Calculated properties

When S substituting for Al at the Σ3 (112)[1-10] symmetric tilt grain boundary in CsCl-type RuAl (1.15 solute atoms per nm²) is calculated with GGA-PBEsol (remark: not checked against measurements), the most-stable-site segregation energy, bulk RuAl same-site reference, negative when bound is -0.25 eV.